Compound; Symmetry; Case; Theory; Remark; Result
4H-SiC; P6₃mc, #186; N interstitial defect, 4H polytype, charge 0, spin 1/2, about Cs symmetry, nucleus: Si with 4 C at 1.79 to 1.88 Å, 1.79 Å from the atom with the most spin, mean of 2 alike; DFT-HSE06; -; "net spin on the atom (in its Voronoi cell) 0.009 electrons; net s spin on the atom (in its PAW sphere) -0.004 electrons; net p spin on the atom (in its PAW sphere) -0.011 electrons; net d spin on the atom (in its PAW sphere) 0.013 electrons"
Br in place of one Si atom 0.6 Å below the Si-terminated hexagonal MoSi2(10-11) surface; -; Br relaxes off the site; rev-vdW-DF2; this method missed its lab check on pure metals; "substitution energy (Br taken from gaseous HBr minus ½ H2, Si returned to solid Si) -0.48 eV; segregation energy (from the like site 4.5 Å deep, negative if this site is favored) -4.53 eV"
amorphous Al2O3 with 7.2 OH per nm²; -; "surface Al atom (bonded to 5 O, and to F of the adsorbate; 3.5 Å below the adsorbate-free surface's top heavy atom) beside intact adsorbed ClF3, coverage 0.90 per nm²"; r2SCAN on r2SCAN+rVV10 geometries; "one small patch, and a learned potential made the glass; the surface is metastable, as it has a lower form; at best metastable, as a reacted form is lower"; "Bader charge of Al (ground state) 2.52 e; Bader charge of Al (with the core hole, counting its charge) 3.00 e"
monoclinic ZrO2; P21/c; interstitial Zr, charge +1, spin 1/2, about C1 symmetry, nucleus: O with 4 Zr at 2.13 to 2.26 Å, 4.7 Å from the atom with the most spin; PBEsol on HSE06 geometries; -; "isotropic ¹⁷O hyperfine coupling a -3.63 MHz; axial ¹⁷O hyperfine coupling b (A∥ = a + 2b) -1.95 MHz; quadrupole coupling eQVzz/h of ¹⁷O -0.62 MHz; net spin on the atom (in its Voronoi cell) 0.015 electrons"